Simulation summary

bare W(110), (cyclopentadienyl)tris(dimethylamido)hafnium adsorbed on a full inhibitor layer of 1-octanethiol (bound by OctSH → C8H17S* + ½ H2; 6.1 per nm²), less one molecule per cell,, 1.48 nm² cell, gas at 10 Pa | transition-state theory on rev-vdW-DF2//r2SCAN+rVV10 (remark: not checked against measurements; with estimated vibrations) | log10 of the equilibrium fractional coverage of the molecular (non-dissociated) precursor state at 250 °C, ignoring its reactions -10.9
alpha-cristobalite SiO2(101) with 4.9 surface Si-H sites/nm², (1-ethyl-1,4-cyclohexadiene)(ethylbenzene)ruthenium adsorbed, 10 Pa gas pressure, 1.63 nm² cell | transition-state theory on HSE06-D3(BJ)//r2SCAN+rVV10 (remark: not checked against measurements) | log10 of the equilibrium fractional coverage of the molecular (non-dissociated) precursor state at 250 °C, ignoring its reactions -6.7
clean (100)-oriented TiN surface, MoCl5 adsorbed on a full inhibitor layer of octylphosphonic acid (bound by OctPO3H2 → PC8H18O3* + ½ H2; 5.0 per nm²), 10 Pa gas pressure, 1.78 nm² cell | transition-state theory on rev-vdW-DF2//r2SCAN+rVV10 (remark: not checked against measurements; the adsorbed precursor is ionized, so this holds only at about one per cell; with estimated vibrations) | log10 of the equilibrium fractional coverage of the molecular (non-dissociated) precursor state at 400 °C, ignoring its reactions -7.3
amorphous HfO2 with 6.7 OH/nm², tris(methylcyclopentadienyl)yttrium adsorbed, 10 Pa gas pressure, 1.19 nm² cell | transition-state theory on optB88-vdW//r2SCAN+rVV10 (remark: not checked against measurements; crowded by its periodic images; one patch of a glass that a learned potential made) | log10 of the equilibrium fractional coverage of the molecular (non-dissociated) precursor state at 250 °C, ignoring its reactions -0.9
β-Si3N4(0001) functionalized with Si-H (6.0 nm⁻²) and NH (6.0 nm⁻²), tetrakis(dimethylamido)hafnium adsorbed, 10 Pa gas pressure, 1.50 nm² cell | transition-state theory on optB88-vdW//r2SCAN+rVV10 (remark: not checked against measurements) | log10 of the equilibrium fractional coverage of the molecular (non-dissociated) precursor state at 250 °C, ignoring its reactions -8.5
bare Ru(0001), H2O adsorbed on a full inhibitor layer of diethyl sulfide (bound by Et2S → C2H5S* + C2H5*; 2.5 per nm²), 1.57 nm² cell, gas at 10 Pa | transition-state theory on r2SCAN+rVV10 (remark: this method missed its lab check on layers' densities and losses; the reference surface relaxed to a lower form) | log10 of the equilibrium fractional coverage of the molecular (non-dissociated) precursor state at 250 °C, ignoring its reactions -7.0
bare Cu(111) slab, tricarbonyl(trimethylenemethane)ruthenium adsorbed, 10 Pa gas pressure, 0.88 nm² cell | transition-state theory on rev-vdW-DF2//r2SCAN+rVV10 (remark: this method missed its lab check on desorption; a lower, reacted state exists) | log10 of the equilibrium fractional coverage of the molecular (non-dissociated) precursor state at 250 °C, ignoring its reactions -13.1